DFT results

* BP (boron phosphide) (space group P6₃/mmc), 2D slab, 1-layer: LDA E_vac − E_CBM 4.46 eV
* In₄NPAs₂ (space group R3m), (11-20) facet, thickness t = 10.2 Å: PBEsol E_vac − E_CBM 4.60 eV
* P (phosphorus), 2D slab: MS2 ionization potential 6.48 eV
* Sb₂S₃ (antimony trisulfide), 2D slab: LDA ionization potential 5.72 eV